Simulation summary

When Mn2FeZnC (P4/mmm) is calculated with r2SCAN, the electric field gradient Vzz at Mn is -9.69 ×10²¹ V/m², the quadrupole asymmetry parameter for manganese is 0.14, the magnitude of the Mn quadrupole coupling constant is 77.3 MHz, the highest NQR transition frequency for Mn is 23.1 MHz, the electric field gradient Vzz at Fe is -8.55 ×10²¹ V/m² and the quadrupole asymmetry parameter for iron is 0.12.
We ran r2SCAN on Co3SnN (Fd-3m) and found that its electric field gradient Vzz at Co is 3.47 ×10²¹ V/m², its quadrupole asymmetry parameter for cobalt is 0.26, its magnitude of the Co quadrupole coupling constant is 35.2 MHz, its highest NQR transition frequency for Co is 7.49 MHz, its electric field gradient Vzz at Sn is 38.1 ×10²¹ V/m² and its quadrupole asymmetry parameter for tin is 0.04.
When Y3Mg4Pd4 (Immm) is calculated with r2SCAN, the electric field gradient Vzz at Mg is -0.80 ×10²¹ V/m², the quadrupole asymmetry parameter for magnesium is 0.52, the magnitude of the Mg quadrupole coupling constant is 3.85 MHz and the highest NQR transition frequency for Mg is 1.10 MHz.
When CsTl2GaF6 (R-3m) is calculated with r2SCAN, the electric field gradient Vzz at Cs is -15.3 ×10²¹ V/m², the quadrupole asymmetry parameter for cesium is 0.00, the magnitude of the Cs quadrupole coupling constant is 1.27 MHz, the highest NQR transition frequency for Cs is 0.271 MHz, the electric field gradient Vzz at Tl is -1.43 ×10²¹ V/m² and the quadrupole asymmetry parameter for thallium is 0.00.